Calculated properties

- Mo3TeS8 [R-3m, No. 166]: HISS calculated bandgap energy 0.00 eV
- Ni2MoWGe4Si4 [C222, No. 21]: HSE06 (remark: without LO-TO splitting) top zone-centre optical mode 378 cm^-1